First-principles data

DFT-r2SCAN gives orthorhombic BiCu₂YO₂Se₂ (Cmm2, No. 35) (atomic ordering with P4mm symmetry) a volume of 16.8 Å³/atom.

MACE-MPA-0 (machine-learned potential) predicts that orthorhombic Mg₂SbAs₃ (Cmc2₁, No. 36) (at 2 GPa) has a volume of 27.4 Å³/atom.